1. W in Im-3m, ordered alloy with tellurium at a site fraction x = 1/16 on the tungsten sublattice, charge-neutral W15Te cell with Pm-3m symmetry, uniaxial tensile loading along [100], all other stress components relaxed to zero: RPBE (remark: not checked against measurements; earlier instabilities weren't tested) tensile σ_ideal (first true-stress peak) 20.8 GPa, engineering strain at the peak of the tensile stress–strain curve 14 %, ideal tensile strength change (σ_alloy − σ_host)/σ_host -24.2 %
2. HfO2 in Pca21, polar orthorhombic structure, axes b < c < a, in tension along [001], other stresses relaxed: PBEsol (remark: the same calculation in r2SCAN missed its lab check; the functionals may not fail in the same way) tensile σ_ideal (first true-stress peak) 25.8 GPa
3. Ru in P63/mmc, ordered alloy with gallium at a site fraction x = 1/16 on the ruthenium sublattice, charge-neutral Ru15Ga cell with P-6m2 symmetry, under [0001] uniaxial tensile stress, remaining stresses zero: RPBE (remark: not checked against measurements; earlier instabilities weren't tested; the pure host has one before its peak) tensile σ_ideal (first true-stress peak) 28.5 GPa, engineering strain at the peak of the tensile stress–strain curve 12.5 %, ideal tensile strength change (σ_alloy − σ_host)/σ_host -28.6 %
4. CeO2 in Fm-3m, fluorite-type structure, in tension along [100], other stresses relaxed: PBEsol (remark: the same calculation in r2SCAN missed its lab check; in r2SCAN an instability sets in before the peak) tensile σ_ideal (first true-stress peak) 76.4 GPa
5. Ge in Fd-3m, ordered alloy with silicon at a site fraction x = 1/16 on the germanium sublattice, charge-neutral Ge15Si cell with R3m symmetry, under [111] uniaxial tensile stress, remaining stresses zero: PBEsol (remark: not checked against measurements; earlier instabilities weren't tested) tensile σ_ideal (first true-stress peak) 14.0 GPa, engineering strain at the peak of the tensile stress–strain curve 17.5 %, ideal tensile strength change (σ_alloy − σ_host)/σ_host 2.9 %
6. SZn in F-43m, under [111] uniaxial tensile stress: PBEsol (remark: the same calculation in r2SCAN missed its lab check) tensile σ_ideal (first true-stress peak) 13.3 GPa
7. O in an interstitial site at the Σ5 (210)[001] symmetric tilt grain boundary of fcc Cu, GB area per O atom 0.14 nm², pulled perpendicular to the GB at 0 K with Poisson contraction suppressed, GBs spaced 12 Å apart in a 30-site bicrystal of minimum transverse size 3.6 Å: r2SCAN (remark: not checked against measurements; less sure, as a step didn't converge; a rearranged structure's, as it gave way in part first, so it may depend much on the loading steps; usually a few % past an instability) σ_ideal (peak normal tensile stress) 15.4 GPa
8. NNb in Fm-3m, constant hydrostatic P = 8 GPa, tension ∥ [111], other σ_ij relaxed, σ and ε referenced to the state under P alone: PBEsol (remark: not checked against measurements; in r2SCAN the structure is unstable, or nearly so, even before it's strained; another distortion may set in much earlier; earlier instabilities weren't tested) tensile σ_ideal (first true-stress peak) 112.3 GPa, engineering strain at the peak of the tensile stress–strain curve 52.5 %